## SnSi3Ge4 [Pm]
DFT (PBEsol) results
volume per atom: 23 Å^3/atom